Computed values

- Pt3MnNb2 (Cmmm, orthorhombic): r2SCAN magnetic moment per atom 0.00 μB/atom
- Ti2NiIrCu2Al2 (P-4m2): r2SCAN mean net atomic charge of Ti from Bader analysis 1.43 e, mean net atomic charge of Ni from Bader analysis -1.70 e, mean net atomic charge of Ir from Bader analysis -2.79 e, mean net atomic charge of Cu from Bader analysis -0.81 e, mean net atomic charge of Al from Bader analysis 1.63 e